formula; case; functional; remark; principal ¹¹⁵In hyperfine value (smallest in size) [MHz]; principal ¹¹⁵In hyperfine value (middle in size) [MHz]; principal ¹¹⁵In hyperfine value (largest in size) [MHz]
c-indium sesquioxide; (V_In + N_O) complex, charge +1, spin 1/2, on the In site with 6 O at a mean 2.19 Å, about C1 symmetry, nucleus: In with 6 O at 2.15 to 2.33 Å, 3.49 Å from the atom with the most spin; HSE06 hybrid DFT; "this charge is never the stable one; the isotropic part lacks core polarization"; 16.7; 16.8; 22.5